First-principles data

Formula & Space group & Method & Remark & Energy of formation [eV/atom] \\
\hline
monoclinic Ag$_{4}$Ni$_{5}$ & C2/m & DFT (PBEsol) & - & 0.15 \\
monoclinic LaCu$_{2}$F$_{6}$ & C2/m & hybrid DFT (HSE06) & doubtful: it includes the strain energy of another functional's geometry & -2.71 \\
tetragonal YSc$_{2}$Sb$_{3}$ & I4/mmm & r²SCAN+SOC & doubtful: it includes the strain energy of another functional's geometry & -1.21 \\
Sr3NiAu & C2/m & r²SCAN+rVV10 & - & -0.28 \\